CsPdCl₃ (Ibam, orthorhombic) / r2SCAN / calculated widest gap in the density of states around EF: 1.736 eV / calculated electronic gap between occupied and empty levels: 1.736 eV